Calculated properties

- TaSi2 in P6222, Cl trapped at a vacancy of Ta, Cl next to 5 Si and 1 Ta, including the vacancy's formation, Cl taken from Cl2 gas, removed Ta referred to the pure element: r2SCAN (remark: not checked against measurements) heat of solution without zero-point correction 5.89 eV, zero-point-corrected energy of solution ΔE_sol 5.92 eV
- ZrB₂ in No. 191, Pt_{Zr} defect: RPBE on r²SCAN geometries (remark: not checked against measurements; may not be converged with the cell's size) solution energy of Pt relative to bulk Pt and bulk Zr 5.26 eV
- Mo₂C in No. 60, Irᵢ defect: PBEsol on r²SCAN geometries (remark: not checked against measurements; a lower, disordered structure isn't counted) dissolution energy of Ir, referenced to bulk Ir 5.70 eV
- amorphous Sc2O3, one Ne atom, at one cell's lowest site, centred 2.06 Å from the nearest atom of the undisturbed glass, closest contact Ne to O 2.33 Å: rev-vdW-DF2 on r²SCAN+rVV10 geometries (remark: not checked against measurements; a learned potential made the glass) E_sol (vs. free gas, < 0 if bound) 1.25 eV
- AlTa₂C in No. 194, Mo_{Al} defect: RPBE on r²SCAN geometries (remark: not checked against measurements) solution energy of Mo relative to bulk Mo and bulk Al 1.11 eV
- Ni3Si in Pm-3m, Fe on Ni's site: optB86b-vdW on r²SCAN geometries (remark: not checked against measurements) solution energy of Fe relative to bulk Fe and bulk Ni 0.58 eV
- AlMo₃ in No. 223, Pt_{Al} defect, rich limits set by the pure elements or spontaneous vacancies, ignoring other compounds: r2SCAN (remark: not checked against measurements) Pt impurity formation energy in the Mo-rich limit, referenced to bulk Pt -0.31 eV, Pt impurity formation energy in the Al-rich limit, referenced to bulk Pt 0.71 eV
- TaN in No. 189, substitutional vanadium on the tantalum site, the lowest of the inequivalent sites: PBEsol on r²SCAN geometries (remark: not checked against measurements; may not be converged with the cell's size) solution energy of V relative to bulk V and bulk Ta 0.41 eV
- Al₃Ni₂ in No. 164, Br bound to the Ni vacancy, Br next to 7 Al, including the vacancy's formation, Br taken from Br2 gas, removed Ni referred to the pure element: r²SCAN+rVV10 on rescaled r²SCAN geometries (remark: not checked against measurements) heat of solution without zero-point correction 3.83 eV, solution energy E_sol with r²SCAN ZPE 3.85 eV
- NiSi₂ in No. 225, Bi_{Si} defect, rich limits set by the pure elements or spontaneous vacancies, ignoring other compounds: PBEsol on r²SCAN geometries (remark: not checked against measurements) Bi impurity formation energy in the Ni-rich limit, referenced to bulk Bi 2.28 eV, Bi impurity formation energy in the Si-rich limit, referenced to bulk Bi 2.95 eV
- RhSi in No. 62, Sb_{Si} defect, rich limits set by the pure elements or spontaneous vacancies, ignoring other compounds: RPBE on r²SCAN geometries (remark: not checked against measurements) Sb impurity formation energy in the Rh-rich limit, referenced to bulk Sb -0.17 eV, Sb impurity formation energy in the Si-rich limit, referenced to bulk Sb 1.41 eV
- Sn_i in amorphous Zr₂Al₂O₇, charge 0, mean over cells' lowest sites: DD-PBE0 on r²SCAN geometries (remark: not checked against measurements; a learned potential made the glass) solution energy relative to an isolated Sn atom 0.14 eV
- MoN in No. 62, Br bound to the N vacancy, Br next to 6 Mo and 8 N, including the vacancy's formation, Br taken from HBr with release of H2, removed N referred to the pure element: RPBE on rescaled r²SCAN geometries (remark: not checked against measurements; the defect's cell may have distorted, which slightly raises its energy) heat of solution without zero-point correction 6.36 eV, solution energy E_sol with r²SCAN ZPE 6.39 eV
- amorphous Ta3N5, one Ar atom, at one cell's lowest site, centred 0.3 Å from the nearest atom of the undisturbed glass, closest contact Ar to Ta 2.81 Å: rev-vdW-DF2 on r²SCAN+rVV10 geometries (remark: not checked against measurements; a learned potential made the glass; bonds of the glass change) E_sol (vs. free gas, < 0 if bound) 1.59 eV
- an extra W atom in amorphous HfAl2O5, charge +3, Fermi level at mid-gap, mean over cells' lowest sites: r²SCAN+rVV10 on r²SCAN geometries (remark: not checked against measurements; a learned potential made the glass) dissolution energy relative to bulk W 2.55 eV, solution energy relative to an isolated W atom -5.81 eV
- NbB₂ in No. 191, Fᵢ defect, most stable site, F next to 1 B, F taken from F2 gas: RPBE on rescaled r²SCAN geometries (remark: not checked against measurements; the real crystal is probably full of vacancies, unlike this ideal one) heat of solution without zero-point correction 3.80 eV, solution energy E_sol with r²SCAN ZPE 3.86 eV
- an extra Mg atom in amorphous Ta39Al14N47, relaxed from the largest voids, mean over sites: r2SCAN (remark: not checked against measurements; a learned potential made the glass) dissolution energy relative to bulk Mg 0.76 eV
- IrO₂ in No. 136, Ag_{Ir} defect, rich limits set by the pure elements or spontaneous vacancies, ignoring other compounds: RPBE on r²SCAN geometries (remark: not checked against measurements) Ag impurity formation energy in the Ir-rich limit, referenced to bulk Ag 2.49 eV, Ag impurity formation energy in the O-rich limit, referenced to bulk Ag 0.66 eV
- HfB2 in P6/mmm, F trapped at a vacancy of Hf, F next to 6 B and 2 Hf, including the vacancy's formation, F taken from HF with release of H2, removed Hf referred to the pure element: r2SCAN (remark: not checked against measurements) heat of solution without zero-point correction 7.56 eV, zero-point-corrected energy of solution ΔE_sol 7.50 eV
- Mo₂N in No. 141, Crᵢ defect: r2SCAN (remark: not checked against measurements; the host's order may not be its lowest; the perfect host can distort, which makes this less sure; the ideal crystal is unstable in this method) dissolution energy of Cr, referenced to bulk Cr 4.54 eV
- Ta4N3 in I4/mmm, Ti on Ta's site, vacancy-ordered rock-salt structure, the lowest of the inequivalent sites: optB86b-vdW on r²SCAN geometries (remark: not checked against measurements) solution energy of Ti relative to bulk Ti and bulk Ta -1.43 eV
- Zn_i in amorphous GeO₂, charge +1, Fermi level at mid-gap, mean over cells' lowest sites: PBEsol on r²SCAN geometries (remark: not checked against measurements; a learned potential made the glass; charge or spin leaves the guest in some cells) dissolution energy relative to bulk Zn -0.08 eV, solution energy relative to an isolated Zn atom -1.66 eV
- isolated Co atom dissolved in a-SiOₓ of composition x = 1.75, charge -1, Fermi level at mid-gap, mean over cells' lowest sites: DD-PBE0 on r²SCAN geometries (remark: not checked against measurements; the glass is a bond-switching model; this method may prefer other sites) solution energy relative to an isolated Co atom 2.24 eV
- AlSc in No. 221, W_{Sc} defect, rich limits set by the pure elements or spontaneous vacancies, ignoring other compounds: r2SCAN (remark: not checked against measurements) W impurity formation energy in the Sc-rich limit, referenced to bulk W 2.39 eV, W impurity formation energy in the Al-rich limit, referenced to bulk W 1.40 eV
- Al₃Ru₂ in No. 139, Ag_{Al} defect, the lowest of the inequivalent sites: RPBE on r²SCAN geometries (remark: not checked against measurements) solution energy of Ag relative to bulk Ag and bulk Al 2.54 eV
- Ti_i in amorphous Al₂O₃, charge +2, Fermi level at mid-gap, mean over cells' lowest sites: r2SCAN (remark: not checked against measurements; a learned potential made the glass) dissolution energy relative to bulk Ti -0.87 eV, solution energy relative to an isolated Ti atom -5.51 eV
- non-crystalline TiSi₂O₆, one triplet O2 molecule, at one cell's lowest site, centred 3.11 Å from the nearest atom of the undisturbed glass, closest contact O to O 3.11 Å: PBE0-D3(BJ) on r²SCAN+rVV10 geometries (remark: not checked against measurements; a learned potential made the glass; the search can miss sites where the gas takes an electron or reacts) E_sol (vs. free gas, < 0 if bound) -0.26 eV
- WN in No. 221, substitutional vanadium on the tungsten site: optB86b-vdW on r²SCAN geometries (remark: not checked against measurements) solution energy of V relative to bulk V and bulk W -0.63 eV
- Nb2N in P-31m, Y on Nb's site, rich limits set by the pure elements or spontaneous vacancies, ignoring other compounds: PBEsol on r²SCAN geometries (remark: not checked against measurements) Y impurity formation energy in the Nb-rich limit, referenced to bulk Y 0.54 eV, Y impurity formation energy in the N-rich limit, referenced to bulk Y -1.07 eV
- TiSi in Pnma, Li on Ti's site, rich limits set by the pure elements or spontaneous vacancies, ignoring other compounds: PBEsol on r²SCAN geometries (remark: not checked against measurements) Li impurity formation energy in the Ti-rich limit, referenced to bulk Li 2.13 eV, Li impurity formation energy in the Si-rich limit, referenced to bulk Li 0.43 eV
- Ga_i in amorphous W₄N, relaxed from the largest voids, mean over sites: PBEsol on r²SCAN geometries (remark: not checked against measurements; a learned potential made the glass; the glass settled further at some sites) dissolution energy relative to bulk Ga 0.55 eV
- Ti₂N in No. 136, Pᵢ defect, most stable site, P takes a site of N and pushes that atom out, P next to 6 Ti, host N displaced off the lattice sites, P taken from PH3 with release of H2: RPBE on rescaled r²SCAN geometries (remark: not checked against measurements; the lowest interstitial has a host atom off its site, which may take a high barrier to reach; in the undisturbed crystal it would dissolve less, bind to vacancies more strongly and perhaps move faster) heat of solution without zero-point correction 0.85 eV, solution energy E_sol with r²SCAN ZPE 0.70 eV